Calculated properties

LAK ΔSCF on r²SCAN geometries gives an O atom (neighbours Zn at 1.83 Å (which has 4 O), Ga at 1.83 Å (4 O), Zn at 1.92 Å (4 O); 2.37 Å from the defect) at an O vacancy with one H 2.6 Å away (charge -1; as H on metal; the missing O was bonded to 1 Ga and 3 Zn; the metals nearest to the vacant site are Ga at 1.5 Å, Zn at 1.7 Å, Zn at 1.8 Å, Zn at 3.0 Å and Ga at 3.3 Å) in amorphous multicomponent oxide with In, Ga and Zn cations in a mole ratio of 1:3:2 (remark: not checked against measurements; a learned potential made the glass; metals trap two of the electrons, and in HSE06 such forms are almost never as stable as charge +1; without the cell's charged background, about 0.2 eV higher per unit of positive charge) a core-level O 1s binding-energy shift (relative to its element's mean in the defect-free film) of -0.80 eV. DFT (PBEsol) gives the band of the antisymmetric C-H stretch of CH3 bonded to Si (6 modes per cell) at the reacting site after the step S-H* + SiMe3(NMe2) → S-SiMe3* + HNMe2 on Ge(100)-(2×1):H,SH (one of each per dimer, SH at the same end of every dimer in a row) (1.3 nm² cell) (remark: the product may have lower forms) a harmonic wavenumber (intensity-weighted mean) of 3036 cm-1.